DFT (r2SCAN) run on tantalum tungsten nitride (TaW4N5) (space group Cm), neutral point defect Ta_W (site 1 of 2), 30 atoms per supercell finished: average nearest-neighbor outward relaxation at the defect site = -0.007 Å, max. displacement of host atoms = 0.029 Å
DFT (r2SCAN) run on Pt3Pd3GeSi2 (space group P3), neutral Pt vacancy, 27-atom cell finished: average nearest-neighbor outward relaxation at the defect site = -0.017 Å, max. displacement of host atoms = 0.269 Å